Simulation summary

DD-PBE0 on HSE06 geometries gives Ni at an interstitial site in GaN (charge +2, spin 1, about C3v symmetry, nucleus: Ga with 4 N at 1.93 to 2.01 Å, 3.93 Å from the atom with the most spin, mean of 3 alike) a quadrupole coupling eQVzz/h of ⁶⁹Ga of 16.8 MHz and a net spin on the atom (in its Voronoi cell) of 0.006 electrons.